CaNi2P2 (space group I4/mmm); r2SCAN meta-GGA; resistivity times mean free path, ρλ (along c): 10.25 10⁻¹⁶ Ω m²
hcp Mg (space group P63/mmc); PW91; resistivity times mean free path, ρλ (along c): 8.863 10⁻¹⁶ Ω m²
C1 Mo2 N2 Nb1 (space group I4mm, tetragonal); r2SCAN meta-GGA; resistivity times mean free path, ρλ (along c): 49.96 10⁻¹⁶ Ω m²
L12 Ni₃Si, -1.6% uniaxial strain along [111]; DFT (PBEsol); resistivity times mean free path, ρλ (along c): 23.69 10⁻¹⁶ Ω m²; energy relative to the unstrained cell: 3.155 meV/atom; uniaxial stress, positive in tension: -6.148 GPa